Simulation summary

## Al4CdSbAs3Se (space group Pm)
DFT-HSE06 results
remark: doubtful: it includes the strain energy of another functional's geometry
mixing energy relative to CdAl4As4Se and CdAl4Sb4Se in the R3m structure: 14.53 meV/atom